{"compound": "LiMgFeO3", "space_group": "Imm2", "system": "-1.5% uniaxial strain along [001]", "method": "DFT-HSE06", "theoretical band gap [eV]": 3.39}
{"compound": "RbMgCrF6", "space_group": "P312, No. 149", "method": "DFT-r2SCAN", "bulk modulus [GPa]": 42}
{"compound": "BaFePtP2", "space_group": "F222, No. 22", "method": "MACE-MPA-0 (machine-learned potential)", "shear modulus (Hill average) [GPa]": 38.07, "Young's modulus (Hill average) [GPa]": 96.46, "highest zone-centre vibration of the computed cell [cm⁻¹]": 325.4, "Poisson's ratio (Hill average)": 0.267, "longitudinal speed of sound in a polycrystal [km/s]": 3.987, "transverse speed of sound in a polycrystal [km/s]": 2.248}
{"compound": "graphite (carbon)", "space_group": "P63/mmc, No. 194", "system": "-0.75% uniaxial strain parallel to [1-100]", "method": "rVV10", "theoretical band gap [eV]": 0.00, "experiment": "unstrained C (graphite, P63/mmc): band gap 0.0 eV (0 K)"}
{"compound": "NbNi", "space_group": "P4/mmm", "system": "on the lattice of NbPd", "method": "DFT-PBEsol", "reflectance at 589 nm [%]": 57.76, "refractive index at 589 nm": 2.598, "extinction coefficient at 589 nm": 3.414, "refractive index at 193 nm": 0.909, "extinction coefficient at 193 nm": 1.980}
{"compound": "AlPd6Te", "space_group": "P4/mmm, No. 123", "method": "DFT-HSE06", "formation energy [eV/atom]": -0.58}
{"compound": "Rb2Ag2ZrSe4", "space_group": "C222, No. 21", "method": "DFT-PBEsol", "hole mass (harmonic mean over directions) [m_e]": 0.950, "median energy of the optical transitions [eV]": 4.713}
{"compound": "C4H6As10", "space_group": "P21/c", "system": "at 2 GPa", "method": "r2SCAN+D3(BJ)", "longest distance from As to its first shell of neighbours [Å]": 1.911, "change in volume [%]": -12.26}
{"compound": "IrRhZnAl", "space_group": "P4222", "method": "DFT-r2SCAN", "remark": "doubtful", "density of states within about 0.4 eV of the Fermi level [states/eV per atom]": 0.285}
{"compound": "Ti2CoPt2CuAl2", "space_group": "P-4m2, No. 115", "method": "DFT (LDA)", "remark": "not the ground state", "density of states within about 0.2 eV of the Fermi level [states/eV per atom]": 0.721, "spin polarisation near the Fermi level [%]": -17.52, "largest spin moment on one atom [μB]": 1.123}
{"compound": "delafossite GaCuO2", "space_group": "R-3m", "method": "DFT-HSE06", "remark": "doubtful: it includes the strain energy of another functional's geometry", "formation energy [eV/atom]": -1.43}
{"compound": "A15 Ta3Sn", "method": "AM05", "theoretical band gap [eV]": 0.00, "experiment": "band gap 0 eV (A15, a metal, no gap)"}
{"compound": "ordered GeTe0.5Se0.5", "space_group": "P4/mmm, No. 123", "system": "+1% [110] uniaxial strain, lateral dimensions fixed", "method": "r2SCAN+rVV10", "mean distance to the nearest neighbour [Å]": 2.890, "shortest distance from Te to its first shell of neighbours [Å]": 2.890, "longest distance from Te to its first shell of neighbours [Å]": 2.919}
{"compound": "Cr3Al2B2", "space_group": "Cmmm", "method": "DFT-r2SCAN", "remark": "not the ground state", "volume [Å³/atom]": 10.6}
{"compound": "BaRh2Sn", "space_group": "P63/mmc, No. 194", "method": "r2SCAN+D3(BJ)+SOC", "volume [Å³/atom]": 24.8}
{"compound": "ordered ZnSn0.5Ge0.5P2", "space_group": "P1, No. 1", "method": "DFT-PBEsol", "energy relative to the I-4 order [meV/atom]": 1.273}